DFT results

With HSE06 (relaxed in HSE06), we obtain for interstitial H in amorphous InGaZnO4 (61 sampled sites that can trap electrons, Fermi level at the conduction band minimum) (remark: a learned potential made the glass) a site fraction with stable q = +1 of 100 %.
With HSE06 (relaxed in HSE06), we obtain for interstitial hydrogen in amorphous indium gallium zinc oxide (In:Ga:Zn = 2:1:2) (25 sampled sites that can trap electrons, Fermi level at the conduction band minimum) (remark: a learned potential made the glass) a site fraction with stable q = +1 of 100 %.
Calculations on an O vacancy holding one H in amorphous In2O3 (8 sampled sites that can trap electrons, Fermi level at the conduction band minimum) with DD-PBE0 (remark: a learned potential made the glass; not checked against measurements) yield a site fraction with stable q = +1 of 100 %.